First-principles data

- Mo on the Si site at the (110) twin boundary in MnP-type NiSi, substituting on the most compressed Si site, one solute atom per 0.68 nm²: DFT (r2SCAN) (remark: not checked against measurements) segregation energy from substitutional solution in the NiSi bulk (negative when the solute is bound) -1.30 eV